Calculated properties

In2TeS [Ama2] by PBEsol (remark: doubtful: it includes the strain energy of another functional's geometry) => energy relative to the Fmmm order -14.20 meV/atom